- metallic silver, Ag-vacancy-assisted migration of Ag-site Co, path: the lowest for long-range travel: DFT-PBEsol barrier height for migration 0.91 eV
- fcc Ir (Fm-3m), V migration by the vacancy mechanism, path: the lowest for long-range travel, on Ir's site, paired with a vacancy of Ir: DFT-r2SCAN barrier height for migration 2.51 eV
- hafnium zirconate (Pc, no. 7), He hopping between interstitial positions, an ordered alloy, path: the lowest for long-range travel within one plane, charge 0: DFT-PBEsol (remark: not checked against measurements) barrier height for migration 1.29 eV
- cubic zirconium(III) nitride, C hopping between interstitial positions, path: the lowest for long-range travel: DFT-PBEsol (remark: not checked against measurements) barrier height for migration 2.16 eV, pressure derivative of the migration barrier, dE_m/dP 0.5 Å3, strain derivative of the migration barrier for biaxial strain in the (001) plane (tensile positive) -12 meV/%, slope of the hopping barrier versus tensile strain for uniaxial loading along [100] -5 meV/%
- tungsten hemicarbide (P$\bar{3}$1m, no. 162), Ru hopping between interstitial positions: PBEsol on r²SCAN geometries (remark: not checked against measurements) migration energy in the (001) plane 0.79 eV, 3D migration barrier 1.98 eV, highest saddle-point energy along the Ru diffusion path relative to bulk Ru 5.83 eV
- cubic yttrium sesquioxide, O-vacancy-assisted migration of O-site Cl, path: the lowest for long-range travel, charge +3: DFT-HSE06 (remark: not checked against measurements) barrier height for migration 1.79 eV
- germanium, Ti hopping between interstitial positions, path: the lowest for long-range travel, charge +1: DFT-HSE06 barrier height for migration 1.21 eV
- titanium(III) nitride (Fm$\bar{3}$m, no. 225), Co hopping between interstitial positions: PBEsol on r²SCAN geometries (remark: not checked against measurements) 3D migration barrier 1.12 eV, highest saddle-point energy along the Co diffusion path relative to bulk Co 7.04 eV